Calculated properties

a-HfO2 (6.7 OH/nm²), C atom (in C12H33HfN4; bonded to 2 H, N and C; C-N 1.48 Å, C-C 1.51 Å) of reacted Hf(NEtMe)4 (turned into C12H33HfN4 (with H from the slab, on O)), coverage 0.42 per nm² by r²SCAN on r²SCAN+rVV10 geometries (remark: one small patch, and a learned potential made the glass; other products may be lower) → Bader atomic charge q(C) in the electronic ground state 0.40 e, C Bader charge (core-hole state, incl. hole charge) -0.76 e, ΔN_Bader of the adsorbate (core-hole state minus ground state, overestimates charge transfer) 0.06
amorphous oxide of In and Zn in the atomic ratio 5:1, Zn atom (bonded to 5 O; to 4 O without the defect; 3.32 Å from the defect) at interstitial H (charge -1; as a hydroxyl; nearest metals In at 2.7 Å, In at 2.7 Å, In at 2.9 Å, In at 3.3 Å and In at 3.3 Å) by HSE06 on r²SCAN geometries (remark: such values missed their lab check; a learned potential made the glass; metals trap two of the electrons, and in HSE06 such forms are almost never as stable as charge +1; includes a lasting rearrangement of the glass) → ⁶⁷Zn C_Q 13.8 MHz
the aqueous cleavage of the Ta-N bond of TaO(OH)2-NHTaO(OH)2 (a cluster model of the oxidised surface of a nitride of Ta) by H3PO4, 3 further explicit waters, etchant at 1 mol/L, a path on which the metal first binds the new group by LC-ωPBE-D3(BJ)/SMD//B3LYP-D4 (remark: this method missed its lab check; another path, with a much lower barrier, may be taken instead; rough, as its top isn't a saddle; the metal has fewer neighbors than in many solids, so may react far more easily than its film; the metal may hold too few waters; ωB97M-V's barriers on metals are below measured ones; forms with a further bridge, which can be much lower, were left out) → Δ‡G at 25 °C (greatest increase from the reactants or any preceding local minimum) 49.3 kJ mol⁻¹, per-bond log10 TST rate (rate in s⁻¹) for 1 M etchant at T = 25 °C 4.1
α-alumina [R-3c, #167], Ca_Al-Cu_i complex, in its lowest form at each charge by HSE06 hybrid DFT (remark: not checked against measurements) → relaxation volume at charge +2, Fermi level at the top of the valence band 25.1 Å^3, relaxation volume in charge state +2 with the Fermi level at the conduction band minimum 41.6 Å^3